formula & case & functional & C_Q(⁷³Ge) [MHz] & atomic spin population (Voronoi partitioning) [electrons] \\
\hline
hexagonal germania & yttrium–nitrogen complex (Y(Ge)–N(O)), charge 0, spin 1, about C1 symmetry, nucleus: Ge with 3 O at 1.74 Å and 1 N at 1.87 Å, 1.87 Å from the atom with the most spin & PBEsol on HSE06 geometries & -13.4 & 0.007 \\